DFT results

| Crystal | Symmetry | Functional | Result |
|---|---|---|---|
| monoclinic RbNaZnS₂ | C2/c | DFT-LDA | V/N 23.8 Å^3/atom |
| Zr2Pt3In2 | R-3m | SevenNet-l3i5 (machine-learned potential) | modulus of rigidity (Hill average) 21.46 GPa; Hill-averaged Young's modulus 60.77 GPa; C11 182.4 GPa; C12 120.5 GPa; C13 86.72 GPa; C33 148.1 GPa |